Computed values

r2SCAN predicts that BeFe15Mn40 (space group P1, No. 1) has a formation energy of 0.09 eV/atom.
r2SCAN predicts that La4Y26HgN30 (space group I4/mmm) has a formation energy of -1.85 eV/atom.
r2SCAN gives AuGaMg (space group F-43m, No. 216) a formation energy of -0.43 eV/atom.
r2SCAN predicts that ScTiN2 (space group I41/amd) has a formation energy of -2.04 eV/atom.
r2SCAN+U gives LiMn2FeO6 (space group C2/m) a formation energy of -1.86 eV/atom.
r2SCAN predicts that In2O4Pb (space group Fd-3m, No. 227) has a formation energy of -1.62 eV/atom.
r2SCAN gives GeO6SrTe (space group P312, No. 149) a formation energy of -1.99 eV/atom.
r2SCAN+rVV10 predicts that As23La24Ra (space group I422, No. 97) has a formation energy of -1.46 eV/atom.
r2SCAN gives H13Li13Pd10 (space group Pmmm, No. 47) a formation energy of -0.40 eV/atom.
r2SCAN+rVV10 gives AsLaS (space group P2_1/m, No. 11) a formation energy of -1.93 eV/atom.
r2SCAN gives B2Na4O5 (space group C2/c, No. 15) a formation energy of -2.17 eV/atom.
r2SCAN predicts that BiHoRh (space group P-62m, No. 189) has a formation energy of -0.84 eV/atom.
r2SCAN+U gives Ba2NbNiO6 (space group R-3m, No. 166) a formation energy of -2.69 eV/atom.
r2SCAN+rVV10 predicts that Mg2Sc7InTiTe14Se2 (space group R3m) has a formation energy of -1.25 eV/atom.
r2SCAN predicts that Au2C3V4 (space group P-3m1, No. 164) has a formation energy of -0.47 eV/atom.
r2SCAN predicts that Ag5Hf12Os6Re3 (space group Cmmm, No. 65) has a formation energy of -0.47 eV/atom.
r2SCAN predicts that N17Zr16 (space group P-1, No. 2) has a formation energy of -1.92 eV/atom.
r2SCANh predicts that Cu16Mg8RuS8Se24Si7 (space group Cm, No. 8) has a formation energy of -0.71 eV/atom.
HSE06 gives Ge2O6Ti (space group P321, No. 150) a formation energy of -2.15 eV/atom.
r2SCAN predicts that C2Ga2Ta3 (space group R-3m, No. 166) has a formation energy of -0.48 eV/atom.
HSE06 gives LaN3Zn3 (space group P6_3/mmc, No. 194) a formation energy of -0.37 eV/atom.
r2SCAN gives AlBr6La (space group C2/c, No. 15) a formation energy of -1.74 eV/atom.
r2SCAN+rVV10 gives Ni14In7WTe14 (space group P63/m) a formation energy of -0.20 eV/atom.
r2SCAN predicts that PdCu2Zn (space group P4/mmm) has a formation energy of -0.27 eV/atom.